Calculations on Nb₆RhC₄ (Cmcm) with r²SCAN yield a bare plasma frequency ω_pl of 3.11 eV, a v_F,rms of 3.52 ×10⁵ m/s, a resistivity–mean free path product (ρλ) of 19.1 ×10⁻¹⁶ Ω m², an ω_p,min of 2.08 eV, a largest intraband plasma frequency of 4.30 eV and a ρλ along the most favorable axis of 10.6 ×10⁻¹⁶ Ω m².
Calculations on Y₄IrGe₃ (Pmm2) with r²SCAN yield a bare plasma frequency ω_pl of 2.69 eV, a v_F,rms of 3.14 ×10⁵ m/s, a resistivity–mean free path product (ρλ) of 23.6 ×10⁻¹⁶ Ω m², an ω_p,min of 1.50 eV, a largest intraband plasma frequency of 3.61 eV and a ρλ along the most favorable axis of 14.8 ×10⁻¹⁶ Ω m².